Relaxed structures from a DFT study of these cases:
- an O vacancy with added N near the interface of amorphous ZrO2 on amorphous Al2O3
- an O vacancy near the interface of amorphous ZrO2 on amorphous Al2O3

They can include metastable forms and reference structures, such as a clean host or a free molecule. Learned potentials proposed many of the starting structures, and made any amorphous part.

A periodic cell (Al52NO157Zr40, charge +3), relaxed in r2SCAN:
250
Lattice="11 0 0 0 11 0 0 0 23.5601" pbc="T T T"
Al 3.264 7.14 0.12
O 0.709 4.514 0.15
Zr 0.008 6.564 0.157
Zr 4.619 2.216 0.398
Zr 1.106 9.46 0.383
O 9.615 3.089 0.513
O 7.051 7.28 0.491
O 2.311 0.131 0.608
O 3.712 5.41 0.577
Zr 8.143 1.777 0.833
O 10.074 8.288 1.043
Zr 8.014 8.932 1.073
Zr 4.462 9.972 1.101
O 1.658 7.555 1.307
O 7.417 5.001 1.529
O 4.356 7.759 1.474
O 8.601 10.925 1.458
O 0.854 1.931 1.668
O 6.299 9.83 1.808
Zr 5.33 5.775 1.878
O 4.333 1.038 1.997
O 4.992 3.638 1.998
Zr 0.028 3.791 2.136
O 10.203 5.857 2.105
O 0.715 9.828 2.403
O 6.975 1.595 2.606
Zr 2.063 0.58 2.783
O 3.309 9.831 2.806
Zr 10.604 8.106 3.047
O 8.482 8.914 3.134
O 1.595 4.257 3.176
Zr 8.32 5.333 3.279
Zr 2.946 7.887 3.322
O 3.911 6.1 3.406
O 6.654 6.661 3.401
Zr 5.191 2.329 3.53
O 9.504 3.585 3.512
Zr 7.448 10.761 3.505
O 1.182 7.138 3.944
O 3.276 1.594 4.116
O 9.118 0.765 4.173
O 7.002 3.958 4.212
O 9.341 6.932 4.402
O 1.008 0.72 4.526
O 5.994 9.465 4.458
O 4.476 3.82 4.702
Zr 2.736 4.872 4.652
Zr 7.432 7.901 4.887
Zr 8.395 2.54 4.981
O 10.803 8.972 5.007
O 6.563 1.38 5.114
O 3.374 8.241 5.376
Zr 10.405 10.855 5.515
O 8.362 9.761 5.609
O 1.962 3.309 5.851
O 7.408 6.032 5.871
Zr 2.448 1.325 6.015
Zr 5.834 4.688 6.001
Zr 10.842 7.09 6.002
O 4.281 0.363 6.112
O 1.503 5.835 6.075
Zr 4.81 9.399 6.134
O 10.033 5.115 6.225
O 10.003 2.046 6.279
O 4.101 5.805 6.354
O 7.542 3.399 6.706
O 6.508 8.341 6.729
O 1.318 10.84 6.821
Zr 0.552 4.079 7.102
Zr 5.877 1.451 7.211
O 4.812 3.179 7.201
O 1.083 8.058 7.395
Zr 2.842 6.875 7.488
Zr 8.38 5.254 7.6
Zr 7.795 9.761 7.573
O 9.905 10.426 7.582
O 7.847 0.841 7.706
O 9.406 7.255 7.681
O 5.768 10.45 7.914
O 0.994 2.288 8.045
O 6.331 5.171 8.11
O 3.842 8.641 8.248
Zr 9.656 1.663 8.3
O 9.82 3.812 8.443
Zr 0.683 9.794 8.411
O 3.51 1.034 8.478
O 1.343 5.44 8.46
Zr 4.992 4.032 9.094
O 5.971 2.116 9.237
O 3.846 5.933 9.196
Zr 4.147 10.349 9.409
O 8.137 9.052 9.486
O 10.871 0.631 9.646
Zr 2.02 1.778 9.705
O 8.508 5.637 9.654
O 3.061 3.581 9.817
O 2.06 10.431 9.825
Zr 9.469 7.43 9.877
O 10.971 8.763 10.084
O 8.934 2.206 10.201
Zr 1.91 5.3 10.342
O 2.092 7.42 10.265
O 0.703 3.652 10.585
Zr 9.575 4.11 10.623
O 5.884 10.561 10.626
Zr 4.079 7.306 10.704
O 5.604 3.822 11.055
O 10.713 6.035 11.059
O 3.834 1.262 11.225
Zr 5.823 1.621 11.156
O 6.185 6.928 11.213
O 3.715 9.167 11.232
Zr 7.532 9.672 11.353
Zr 1.495 9.075 11.547
Zr 10.161 0.981 11.556
O 1.325 1.478 11.734
O 8.678 7.924 11.725
O 8.082 0.487 11.957
O 3.371 6.069 12.061
O 8.307 4.514 12.202
N 6.633 6.25 12.164
O 10.886 10.173 12.326
O 10.227 2.837 12.379
Al 0.963 3.2 12.354
Al 6.579 4.22 12.452
Al 2.857 1.225 12.791
Al 10.919 6.303 12.838
O 6.615 2.399 12.877
O 1.218 7.527 12.98
O 0.928 4.852 13.104
O 7.053 9.058 13.21
Al 7.86 7.359 13.265
O 2.139 10.503 13.299
O 2.35 2.894 13.471
Al 8.05 1.507 13.628
O 9.325 6.305 13.743
Al 2.846 6.654 13.743
O 4.317 0.667 13.793
O 9.763 0.81 13.858
O 6.752 4.736 14.142
O 3.622 8.251 14.093
Al 0.319 10.742 14.064
Al 8.527 4.652 14.264
Al 3.572 10.035 14.358
O 8.664 2.912 14.571
O 4.5 5.978 14.564
O 7.008 0.507 14.682
Al 1.636 4.112 14.799
O 6.905 7.363 14.945
Al 6.925 9.726 14.857
O 0.862 1.252 15.024
Al 5.441 1.317 14.982
Al 10.257 2.196 15.092
O 2.072 5.855 15.212
Al 4.987 7.626 15.17
Al 5.475 4.742 15.319
O 10.883 3.939 15.388
O 5.233 9.554 15.399
O 10.86 9.702 15.402
O 5.215 2.994 15.514
O 8.286 9.249 15.858
O 3.01 10.757 15.886
O 8.493 5.296 16.03
O 2.392 3.179 16.149
Al 2.176 1.329 16.208
Al 8.265 7.39 16.198
O 10.04 7.149 16.42
O 9.696 1.282 16.518
Al 10.293 5.239 16.618
Al 9.384 10.485 16.563
Al 0.123 8.517 16.695
O 5.224 0.9 16.788
O 4.442 7.461 16.842
Al 2.279 6.264 16.975
O 5.907 4.914 17.091
Al 4.361 10.32 17.084
Al 5.518 2.586 17.273
O 1.694 7.948 17.322
O 7.272 2.863 17.53
Al 7.704 4.668 17.534
O 0.76 5.519 17.533
O 7.396 7.24 17.737
O 8.049 0.032 17.822
Al 8.564 1.707 17.774
O 10.395 9.744 17.824
O 2.522 1.528 17.91
Al 2.563 3.383 17.947
O 3.243 5.192 18.02
Al 5.672 7.752 18.047
O 9.616 4.371 18.101
O 5.636 9.525 18.153
O 3.062 10.094 18.368
O 4.425 3.158 18.568
Al 4.93 5.043 18.646
Al 2.199 8.679 18.87
Al 7.034 10.225 18.976
O 1.195 3.555 19.118
Al 0.186 5.06 19.224
O 7.647 5.127 19.265
O 9.144 2.09 19.358
O 5.351 6.656 19.373
Al 10.724 10.393 19.442
Al 2.688 0.513 19.454
Al 8.037 6.944 19.506
O 0.87 0.658 19.738
O 9.771 6.854 19.672
Al 8.843 3.862 19.809
O 7.687 8.811 19.769
O 0.731 9.003 19.827
O 1.164 6.255 20.157
O 3.083 7.931 20.167
O 6.703 0.457 20.268
Al 1.002 2.334 20.394
O 5.331 4.463 20.416
O 2.759 2.017 20.458
Al 3.977 3.234 20.589
Al 0.049 7.569 20.596
O 9.447 10.791 20.566
Al 8.269 1.307 20.744
O 10.298 4.254 20.742
O 3.736 10.638 20.768
Al 2.706 6.327 21.031
O 7.862 3.077 21.102
Al 5.693 6.089 21.194
O 7.286 6.914 21.243
O 2.984 4.537 21.361
Al 3.957 8.884 21.415
Al 5.271 0.274 21.451
Al 7.239 8.654 21.474
O 5.066 2.234 21.603
O 5.664 9.366 21.685
Al 6.383 3.455 21.879
O 4.312 6.962 21.966
O 0.436 2.41 22.098
O 0.073 8.091 22.304
Al 9.523 10.618 22.32
O 8.45 0.996 22.505
Al 10.329 3.85 22.553
O 6.306 5.059 22.611
O 8.4 9.293 22.619
O 1.933 6.359 22.674
O 9.389 5.509 22.934
Al 2.472 4.545 23.121
O 3.105 8.925 23.074
O 0.057 10.964 23.074
O 5.068 0.318 23.232
O 2.742 2.766 23.438
Al 7.701 5.755 23.449
Al 1.25 1.516 23.49
O 6.572 2.678 23.527

A periodic cell (Al52NO157Zr40, charge +4, net moment 1 μB), relaxed in r2SCAN:
250
Lattice="11 0 0 0 11 0 0 0 23.5601" pbc="T T T"
O 0.71 4.509 0.155
Zr 0.001 6.557 0.162
Al 3.236 7.14 0.164
Zr 4.61 2.203 0.403
Zr 1.083 9.459 0.407
O 9.604 3.085 0.535
O 7.062 7.267 0.48
O 2.297 0.122 0.623
O 3.71 5.411 0.582
Zr 8.13 1.772 0.841
O 10.068 8.284 1.044
Zr 8.006 8.922 1.074
Zr 4.443 9.971 1.128
O 1.652 7.55 1.3
O 8.601 10.921 1.441
O 7.402 4.981 1.54
O 4.345 7.76 1.499
O 0.852 1.935 1.678
O 6.293 9.836 1.794
Zr 5.316 5.762 1.905
O 4.34 1.022 1.995
O 4.976 3.624 2
O 10.191 5.853 2.099
Zr 0.023 3.792 2.156
O 0.69 9.828 2.412
O 6.966 1.588 2.602
Zr 2.042 0.58 2.804
O 3.287 9.829 2.829
Zr 10.59 8.102 3.059
O 8.47 8.91 3.135
O 1.591 4.263 3.184
Zr 8.308 5.323 3.295
O 3.906 6.092 3.426
O 6.648 6.659 3.403
Zr 2.95 7.885 3.369
Zr 5.185 2.318 3.54
O 9.503 3.588 3.531
Zr 7.447 10.758 3.514
O 1.179 7.15 3.947
O 3.266 1.591 4.118
O 9.114 0.763 4.162
O 6.992 3.95 4.218
O 9.333 6.923 4.406
O 0.995 0.722 4.538
O 5.977 9.451 4.452
O 4.474 3.803 4.716
Zr 2.732 4.851 4.673
Zr 7.429 7.893 4.894
Zr 8.388 2.533 4.989
O 10.78 8.964 5.018
O 6.563 1.365 5.111
O 3.371 8.238 5.42
Zr 10.391 10.856 5.522
O 8.338 9.771 5.608
O 1.954 3.3 5.868
O 7.402 6.023 5.875
Zr 2.444 1.317 6.037
Zr 5.825 4.683 6.016
Zr 10.83 7.088 6.019
O 4.285 0.363 6.102
O 1.492 5.831 6.08
Zr 4.824 9.404 6.132
O 10.024 5.112 6.239
O 9.978 2.021 6.285
O 4.088 5.794 6.353
O 7.527 3.384 6.715
O 6.505 8.336 6.732
O 1.307 10.832 6.822
Zr 0.545 4.082 7.122
Zr 5.869 1.448 7.217
O 4.807 3.176 7.22
O 1.086 8.056 7.401
Zr 2.828 6.853 7.499
Zr 8.371 5.243 7.614
Zr 7.788 9.757 7.586
O 9.89 10.418 7.585
O 7.83 0.831 7.732
O 9.398 7.251 7.69
O 5.747 10.442 7.916
O 0.974 2.279 8.044
O 6.323 5.162 8.122
Zr 9.641 1.661 8.312
O 3.487 1.036 8.45
O 9.807 3.804 8.449
O 3.875 8.579 8.389
Zr 0.667 9.79 8.417
O 1.345 5.429 8.472
Zr 4.989 4.015 9.115
O 3.826 5.892 9.182
O 5.945 2.083 9.254
Zr 4.144 10.378 9.435
O 8.132 9.048 9.497
O 10.855 0.627 9.652
Zr 2.007 1.777 9.695
O 8.501 5.627 9.669
O 2.05 10.44 9.813
O 3.068 3.562 9.858
Zr 9.462 7.422 9.884
O 10.951 8.769 10.089
O 8.932 2.205 10.221
O 2.061 7.422 10.245
Zr 1.922 5.298 10.37
O 0.699 3.649 10.583
Zr 9.571 4.108 10.646
Zr 4.057 7.368 10.597
O 5.893 10.539 10.643
O 5.655 3.799 11.068
O 10.706 6.033 11.066
O 3.858 1.222 11.216
Zr 5.846 1.598 11.178
O 6.146 6.998 11.205
O 3.679 9.189 11.246
Zr 7.548 9.675 11.367
Zr 1.485 9.073 11.541
Zr 10.162 0.983 11.565
O 1.34 1.466 11.722
O 8.669 7.915 11.734
O 8.057 0.517 11.969
O 3.38 6.105 12.004
N 6.584 6.319 12.148
O 8.325 4.445 12.238
Al 0.986 3.191 12.343
O 10.876 10.172 12.327
O 10.261 2.818 12.411
Al 6.6 4.187 12.479
Al 2.863 1.212 12.777
Al 10.925 6.305 12.837
O 6.548 2.371 12.97
O 1.219 7.531 12.973
O 0.956 4.857 13.083
O 7.068 9.066 13.227
Al 7.86 7.366 13.279
O 2.131 10.5 13.307
O 2.376 2.892 13.451
Al 8.056 1.493 13.647
O 9.327 6.304 13.741
Al 2.863 6.663 13.695
O 4.305 0.661 13.809
O 9.759 0.792 13.871
O 6.77 4.76 14.142
O 3.623 8.258 14.093
Al 0.324 10.738 14.057
Al 8.546 4.64 14.246
Al 3.562 10.033 14.363
O 4.511 5.983 14.541
O 8.669 2.903 14.586
O 7.023 0.495 14.707
Al 1.661 4.128 14.769
Al 5.477 1.371 14.916
Al 6.932 9.722 14.876
O 0.875 1.257 15
O 6.908 7.359 14.955
Al 10.272 2.196 15.077
O 2.094 5.874 15.189
Al 4.982 7.626 15.157
Al 5.489 4.762 15.311
O 10.906 3.947 15.375
O 5.238 9.538 15.42
O 10.872 9.707 15.407
O 5.224 3.021 15.515
O 8.304 9.237 15.862
O 3.004 10.738 15.909
O 8.519 5.291 16.03
O 2.418 3.187 16.114
Al 2.192 1.34 16.171
Al 8.281 7.383 16.195
O 10.061 7.145 16.43
O 9.729 1.287 16.519
Al 9.405 10.487 16.545
Al 10.325 5.241 16.599
Al 0.135 8.523 16.696
O 5.234 0.914 16.754
O 4.41 7.434 16.833
Al 2.358 6.309 16.94
O 5.923 4.927 17.088
Al 4.403 10.335 17.057
Al 5.535 2.584 17.259
O 1.711 7.973 17.336
O 7.29 2.871 17.526
Al 7.712 4.674 17.519
O 0.808 5.547 17.513
O 7.4 7.233 17.733
O 8.059 0.037 17.799
Al 8.579 1.708 17.757
O 10.398 9.743 17.826
O 2.51 1.55 17.881
Al 2.594 3.41 17.897
O 3.268 5.191 17.989
Al 5.666 7.736 18.028
O 9.674 4.386 18.112
O 5.643 9.513 18.144
O 3.095 10.122 18.4
O 4.428 3.15 18.559
Al 4.943 5.041 18.636
Al 2.197 8.696 18.887
Al 7.053 10.222 18.951
O 1.244 3.592 19.09
Al 0.193 5.117 19.208
O 9.165 2.087 19.344
O 7.684 5.126 19.253
Al 2.618 0.578 19.403
O 5.339 6.655 19.361
Al 10.703 10.409 19.439
Al 8.066 6.949 19.49
O 0.821 0.715 19.702
O 9.81 6.809 19.67
O 7.748 8.826 19.742
Al 8.874 3.855 19.797
O 0.732 9.033 19.84
O 1.192 6.279 20.15
O 6.713 0.468 20.235
O 3.088 7.959 20.181
O 2.695 2.064 20.448
Al 0.881 2.4 20.393
O 5.343 4.464 20.398
Al 3.978 3.253 20.572
Al 0.064 7.582 20.604
O 9.445 10.803 20.58
Al 8.278 1.311 20.735
O 10.374 4.168 20.724
O 3.687 10.723 20.73
Al 2.722 6.334 21.042
O 7.877 3.083 21.087
Al 5.71 6.088 21.182
O 7.284 6.934 21.199
Al 5.292 0.3 21.42
O 2.998 4.546 21.362
Al 7.246 8.671 21.433
Al 3.967 8.835 21.456
O 5.06 2.227 21.559
O 5.651 9.398 21.563
Al 6.389 3.447 21.863
O 4.33 6.969 21.962
O 0.419 2.386 22.127
O 0.059 8.083 22.307
Al 9.502 10.627 22.338
O 8.429 1.006 22.501
Al 10.329 3.834 22.582
O 6.331 5.055 22.585
O 8.368 9.303 22.613
O 1.937 6.36 22.675
O 9.389 5.483 22.913
Al 2.474 4.543 23.125
O 3.115 8.925 23.081
O 0.041 10.954 23.086
O 5.014 0.291 23.191
O 2.742 2.759 23.424
Al 1.241 1.505 23.508
O 6.55 2.66 23.505
Al 7.706 5.727 23.471

A periodic cell (Al52NO157Zr40, charge +1), relaxed in r2SCAN:
250
Lattice="11 0 0 0 11 0 0 0 23.5601" pbc="T T T"
O 0.701 4.507 0.136
Zr 0.01 6.557 0.146
Al 3.27 7.131 0.084
Zr 4.62 2.247 0.422
Zr 1.109 9.458 0.392
O 9.612 3.08 0.512
O 7.077 7.263 0.488
O 2.308 0.139 0.59
O 3.716 5.404 0.551
Zr 8.13 1.779 0.83
O 10.1 8.284 1.054
Zr 8.036 8.913 1.079
Zr 4.478 9.977 1.053
O 1.668 7.538 1.264
O 4.37 7.764 1.42
O 8.597 10.928 1.44
O 7.426 4.986 1.562
O 0.853 1.932 1.671
O 6.308 9.815 1.777
Zr 5.334 5.784 1.877
O 4.336 1.069 1.998
O 4.996 3.664 2.006
O 10.205 5.857 2.109
Zr 0.012 3.798 2.152
O 0.771 9.784 2.413
O 6.962 1.606 2.608
O 3.341 9.861 2.732
Zr 2.089 0.59 2.778
O 1.614 4.308 3.095
Zr 10.632 8.035 3.068
O 8.496 8.922 3.13
Zr 2.954 7.917 3.25
Zr 8.29 5.326 3.351
O 3.929 6.133 3.378
O 6.655 6.683 3.383
Zr 7.421 10.766 3.474
Zr 5.18 2.382 3.586
O 9.492 3.583 3.551
O 1.237 7.047 3.911
O 3.288 1.607 4.123
O 9.076 0.732 4.207
O 6.958 3.934 4.229
O 9.366 6.93 4.407
O 0.991 0.73 4.494
O 6.038 9.529 4.469
Zr 2.666 4.987 4.624
O 4.417 3.905 4.715
Zr 7.449 7.919 4.889
Zr 8.361 2.513 5.019
O 10.882 8.948 4.989
O 6.492 1.428 5.153
O 3.402 8.356 5.183
Zr 10.404 10.828 5.524
O 8.443 9.674 5.642
O 1.838 3.383 5.676
O 7.462 5.999 5.797
Zr 2.357 1.394 6.001
Zr 5.807 4.737 6.032
Zr 10.868 7.133 6.086
Zr 4.766 9.411 6.136
O 4.18 0.373 6.211
O 1.565 5.904 6.171
O 10.027 1.977 6.287
O 10.135 5.152 6.28
O 4.141 5.907 6.453
O 7.665 3.437 6.726
O 6.496 8.319 6.695
O 1.299 10.856 6.8
O 4.822 3.223 7.221
Zr 0.683 4.12 7.183
Zr 5.769 1.413 7.35
O 1.104 8.08 7.468
O 7.789 0.81 7.649
Zr 8.449 5.248 7.574
Zr 7.798 9.713 7.581
O 9.903 10.446 7.591
Zr 2.861 6.87 7.696
O 9.393 7.298 7.664
O 1.431 2.325 7.931
O 5.788 10.377 7.941
O 6.386 5.212 8.067
O 3.797 8.705 8.073
Zr 9.553 1.635 8.266
O 9.95 3.757 8.433
Zr 0.701 9.856 8.45
O 1.514 5.422 8.551
O 3.786 1.025 8.685
Zr 5.066 4.097 9.112
O 6.084 2.241 9.257
O 4.036 6.005 9.428
O 8.276 9.176 9.499
Zr 4.194 10.223 9.454
O 10.949 0.737 9.556
O 8.578 5.606 9.619
Zr 2.171 1.815 9.762
O 2.117 10.443 9.839
O 3.17 3.622 9.878
Zr 9.47 7.441 9.948
O 0.034 8.731 10.062
O 8.921 2.188 10.158
O 2.213 7.4 10.338
Zr 2.014 5.336 10.514
O 0.78 3.658 10.602
Zr 9.624 4.066 10.617
O 5.874 10.684 10.63
O 6.346 7.651 10.866
O 5.694 3.897 11.1
O 10.727 6.035 11.067
Zr 4.334 7.229 11.075
Zr 5.808 1.715 11.23
O 3.761 9.136 11.296
Zr 7.454 9.624 11.331
O 3.841 1.393 11.358
Zr 10.172 0.923 11.507
Zr 1.548 9.008 11.559
O 1.341 1.456 11.739
O 8.744 7.947 11.761
O 8.12 0.469 11.941
O 8.314 4.451 12.137
N 6.261 6.755 12.085
Al 6.612 4.896 12.161
O 3.266 5.901 12.209
O 10.227 2.766 12.328
O 10.913 10.152 12.285
Al 0.941 3.173 12.361
Al 2.823 1.218 12.858
Al 10.833 6.298 12.854
O 1.162 7.497 13.019
O 6.401 2.049 13.119
O 0.808 4.815 13.141
Al 7.7 7.388 13.217
O 7.139 9.152 13.265
O 2.118 10.457 13.313
O 2.301 2.896 13.503
Al 8.052 1.373 13.622
O 9.204 6.288 13.708
Al 2.778 6.607 13.815
O 4.223 0.639 13.891
O 9.785 0.763 13.853
O 6.675 4.821 13.94
Al 0.314 10.697 14.046
Al 8.441 4.588 14.121
O 3.573 8.214 14.087
Al 3.54 10.006 14.395
O 8.635 2.864 14.493
Al 5.567 1.429 14.717
O 4.414 5.956 14.656
O 7.096 0.444 14.837
Al 1.588 4.069 14.816
Al 6.91 9.688 14.929
O 0.862 1.212 15.026
O 6.832 7.368 14.956
Al 10.233 2.152 15.069
Al 5.491 4.743 15.245
O 1.983 5.817 15.246
Al 4.936 7.604 15.183
O 10.859 3.865 15.423
O 5.192 9.507 15.405
O 10.822 9.662 15.386
O 5.255 3.014 15.482
O 8.269 9.18 15.923
O 2.93 10.659 15.928
O 8.434 5.235 15.972
Al 2.189 1.283 16.2
O 2.391 3.148 16.154
Al 8.232 7.328 16.161
O 10.009 7.089 16.399
O 9.67 1.258 16.505
Al 10.25 5.187 16.587
Al 9.353 10.458 16.553
O 5.175 0.883 16.741
Al 0.076 8.478 16.678
O 4.383 7.465 16.867
Al 2.234 6.231 16.992
O 5.89 4.939 17.051
Al 4.356 10.315 17.055
Al 5.484 2.527 17.212
O 1.645 7.916 17.327
O 7.233 2.846 17.523
Al 7.662 4.649 17.505
O 0.712 5.482 17.532
O 7.378 7.207 17.727
O 8.041 0.019 17.831
Al 8.533 1.696 17.75
O 10.38 9.725 17.815
O 2.501 1.501 17.913
Al 2.547 3.352 17.942
O 3.206 5.174 18.043
Al 5.65 7.732 18.031
O 9.571 4.343 18.08
O 5.628 9.506 18.145
O 3.067 10.072 18.385
O 4.42 3.147 18.538
Al 4.917 5.024 18.606
Al 2.183 8.665 18.85
Al 7.017 10.21 18.964
O 1.17 3.528 19.115
Al 0.158 5.036 19.213
O 7.62 5.109 19.249
O 9.123 2.072 19.338
Al 2.685 0.491 19.446
O 5.329 6.636 19.36
Al 10.71 10.375 19.429
Al 8.019 6.929 19.482
O 0.866 0.63 19.749
O 9.754 6.832 19.657
Al 8.815 3.843 19.783
O 7.685 8.806 19.761
O 0.715 8.983 19.819
O 1.146 6.231 20.143
O 3.063 7.92 20.157
O 6.694 0.438 20.268
O 2.756 2.003 20.445
Al 0.998 2.308 20.388
O 5.326 4.448 20.406
Al 3.975 3.223 20.566
Al 0.033 7.547 20.58
O 9.444 10.783 20.566
Al 8.259 1.293 20.73
O 10.267 4.239 20.73
O 3.737 10.633 20.771
Al 2.697 6.309 21.002
O 7.844 3.06 21.084
Al 5.691 6.077 21.172
O 7.272 6.91 21.213
O 2.977 4.522 21.344
Al 5.267 0.281 21.449
Al 3.952 8.876 21.394
Al 7.236 8.646 21.466
O 5.06 2.229 21.587
O 5.658 9.357 21.701
Al 6.37 3.453 21.86
O 4.309 6.952 21.944
O 0.431 2.401 22.092
O 0.046 8.064 22.287
Al 9.513 10.616 22.321
O 8.442 0.996 22.497
Al 10.321 3.843 22.546
O 6.317 5.057 22.601
O 1.931 6.347 22.648
O 8.397 9.284 22.616
O 9.383 5.491 22.934
O 3.095 8.924 23.047
Al 2.466 4.541 23.108
O 0.045 10.952 23.08
O 5.085 0.349 23.228
O 2.738 2.767 23.434
Al 1.249 1.52 23.493
O 6.57 2.69 23.516
Al 7.706 5.718 23.481
